DFT results

1. inverse spinel MgGa2O4 (Imma), -2.4% uniaxial strain along [010]: GFN1-xTB (tight binding) volume 10.5 Å³/atom
2. ordered Ta<sub>0.5</sub>Nb<sub>0.5</sub>Co<sub>2</sub> (No. 187), (0001) biaxial strain, ε = -2.4%: SevenNet-0 (machine-learned potential) volume 12.5 Å³/atom
3. ordered AlSe<sub>0.75</sub>S<sub>0.25</sub> (No. 156), (0001) biaxial strain, ε = -1.5%: PET-OMAD-S+D3(BJ) (machine-learned potential) volume 22.0 Å³/atom
4. NbMo2ReS8 (Imm2), -1.5% isotropic strain within the (010) plane: PET-MAD-S 1.6+D3(BJ) (machine-learned potential) volume 17.6 Å³/atom
5. BaSnTi<sub>2</sub>O<sub>6</sub> (No. 25): MACE-MPA-0 (machine-learned potential) (remark: doubtful: it relaxed to a cell whose proportions differ from the given one's by over 8%) volume 15.2 Å³/atom
6. Ga3AlP2As2 (Cm), -1.5% uniaxial strain along [001]: PBE+D3(BJ) volume 21.6 Å³/atom
7. Mg<sub>4</sub>CuO<sub>5</sub> (No. 139), (001) biaxial strain, ε = +2%: DFT (PBEsol) volume 9.5 Å³/atom
8. Sr2RuSnO6 (I4/m): MACE-MPA-0 (machine-learned potential) (remark: not the ground state) volume 13.2 Å³/atom